Crystal & Space group & System & Functional & Result \\
\hline
monoclinic Ge2 O7 Sc1 Y1 & C2, No. 5 & - & DFT (r2SCAN) & strongest Raman line 829 cm-1; strongest Raman line percent of area 18; strongest Raman line efficiency 54 ×10⁻⁹ per cm per sr; total Raman efficiency 310 ×10⁻⁹ per cm per sr; mean electronic permittivity 3.47 \\
orthorhombic In1 Sb1 Se3 & Cmc2$_1$, No. 36 & p-type carriers & HSE06+SOC & Seebeck coefficient at 300 K (doping 1e+18 per cm³) 418 μV/K; Seebeck coefficient at 300 K (doping 1e+19 per cm³) 233 μV/K; Seebeck coefficient at 300 K (doping 1e+20 per cm³) 112 μV/K; Seebeck coefficient at 300 K (doping 1e+21 per cm³) 44 μV/K \\